Calculated properties

Q: What does rev-vdW-DF2 give for CH₂N(CH₂)CH₂CH₂N* on Co/Si-terminated CoSi₂(110)?
A: The shortest bond from adsorbate C to surface Co is 2.00 Å, the shortest bond from adsorbate N to surface Co is 2.01 Å, the shortest bond from adsorbate C to surface Si is 1.97 Å, the shortest bond from adsorbate N to surface Si is 1.76 Å, the longest C-N bond length within the adsorbate is 1.48 Å and the C-C bond length within the adsorbate is 1.53 Å.

Q: What does RPBE give for CO adsorbed on Co(0001), with a full layer of H in fcc hollows (coverage 1.19 per nm², intact)?
A: The shortest bond from adsorbate C to surface Co is 1.99 Å.